| compound | space group | functional | formation energy per atom [eV/atom] |
|---|---|---|---|
| GaInAl2Te4 | I222 | PET-MAD-S 1.6 (machine-learned potential) | -0.27 |